Computed values

rev-vdW-DF2 gives cadmium diarsenide (CdAs2) (space group Pna2_1, #33) a volume of 28.6 Å³/atom.

LAK predicts that RhPt4Al5 (space group P4/mmm) has a volume of 14.4 Å³/atom.